Simulation summary

According to r2SCAN, Sb incorporated on the Te sublattice (site 1 of 2) in monoclinic yttrium scandium indium telluride (YSc2In3Te6) (C2/m) (1-in-18 replacement) has a substitution energy of 1.0 eV. According to HSE12s, W incorporated on the Sc sublattice in NiAs-type ScTe (25% W substitution) has a density of states within about 0.4 eV of the Fermi energy of 0.533 states/eV per atom. According to r2SCAN, the (100) face of tetragonal ruthenium palladium nickel germanide (RuPd2NiGe2) (P42/nmc) (thickness t = 5.5 Å) has a work function φ of 4.6 eV. At the HSE06+D3(BJ) level, Hf2Sn3Se10 (C2/m) shows a density of states within about 0.4 eV of the Fermi energy of 0.113 states/eV per atom. At the PBEsol level, hexagonal ordered Rb2K0.5Na0.5As (P-6m2) shows a formation energy of -0.3 eV per atom. According to r2SCAN+D3(BJ)-ATM, Si substituting for O (2-fold site) in palmierite-type Ba3Nb2O8 (R-3m) (1 in 32) has a calculated HOMO-LUMO gap of 1.491 eV. At the PBEsol+DMFT level, monoclinic Cu3Pd3In2SnSb (Pm) shows a largest persistent d-electron local moment in the paramagnet of 0.009 μB, a largest unscreened (instantaneous) d-shell local moment of 0.680 μB and a mass enhancement m*/m of 1.008. At the HSE06 level, the (101) surface of Y4ScS4 (I4/m) (9.1 Å film) (remark: doubtful: it includes the strain energy of another functional's geometry) shows a γ_surf of 1.1 J/m2.